Computed values

- Ca6Ti3Ta5N14 (P2/m), wavelength: 555, thickness: 200: r2SCAN meta-GGA contrast of the reflectance between polarisations at 555 nm 12 points